Simulation summary

La₂Ni₄P₃ [I-4m2, #119], neutral phosphorus vacancy (V_P) (6-fold site), 36-atom simulation cell, with respect to the elemental phases; MACE-MPA-0 (machine-learned potential); formation enthalpy 2.67 eV
La₂YNi [Pnma, #62], neutral native lanthanum interstitial (Laᵢ), 32-atom simulation cell, with respect to the elemental phases; PET-OMat-S (machine-learned potential); formation enthalpy 1.90 eV
InAl₄N₅ [Imm2, #44], neutral aluminum vacancy (V_Al) (site 1 of 2), 50-atom simulation cell, with respect to the elemental phases; PET-OMat-S+D3(BJ) (machine-learned potential); formation enthalpy 9.71 eV
Ti₂IrNiCu₂Al₂ [P-4m2, #115], neutral nickel-on-copper antisite (Ni_Cu) (site 2 of 2), 32-atom simulation cell, with respect to the elemental phases; r²SCAN+rVV10; formation enthalpy -0.45 eV
Sn₂Ge₃ [C2/m, #12], neutral lithium interstitial (Liᵢ), 30-atom simulation cell, Ge-rich chemical potentials; PET-MAD-S 1.6 (machine-learned potential); formation enthalpy -0.30 eV
MgZn₃Si₂O₈ [Imm2, #44], neutral oxygen vacancy (V_O) (next to 1 Mg, 1 Si and 2 Zn), 28-atom simulation cell, with respect to the elemental phases; PBEsol; formation enthalpy 5.19 eV
Fe₂PdAl₂B₂ [Cmmm, #65], neutral boron vacancy (V_B), 35-atom simulation cell, with respect to the elemental phases; MACE-MPA-0 (machine-learned potential); formation enthalpy 0.08 eV
Ti₅NbCN₅ [P3m1, #156], neutral titanium vacancy (V_Ti) (site 5 of 5), 48-atom simulation cell, with respect to the elemental phases; r²SCAN+SOC (remark: doubtful: it includes the strain energy of another functional's geometry); formation enthalpy 3.04 eV